Simulation summary

orthorhombic NbPdAu (space group Pnma, orthorhombic) by r²SCAN => hyperbolic window width 0.00 eV, mean imaginary part of the interband dielectric function from 800 to 2500 nm 31
hexagonal La2RuAl3 (space group P63/mmc, hexagonal) by r²SCAN => D(EF) 0.29 per eV per atom
LaNiAgGa2 (space group P4/nmm) by r²SCAN => ε′(633 nm) -8.3, imaginary part of the dielectric function at 633 nm 15
tetragonal YPd7Sb2 (space group I4/mmm, tetragonal) by r²SCAN => partial DOS of Y 4d states at EF per eV and Y atom 0.39, partial DOS of Pd 4d states at EF per eV and Pd atom 0.23, partial DOS of Sb 5s states at EF per eV and Sb atom 0.039, partial DOS of Sb 5p states at EF per eV and Sb atom 0.58
trigonal K3LiZn2F9 (space group P-3m1, trigonal) by HSE => calculated VBM–CBM gap 0.00 eV
orthorhombic Cd(HF2)2 (space group Fddd, orthorhombic) by r²SCAN => energy offset between the first and second valence bands 0.00 eV
monoclinic KAcCoO4 (space group P21/m, monoclinic) by r²SCAN+U => electron m* (∥ a) 10 m_0
triclinic Mn2GaCrO6 (space group P1, triclinic) by r²SCAN+U => C45 0.2 GPa, C46 4.6 GPa, C56 5.5 GPa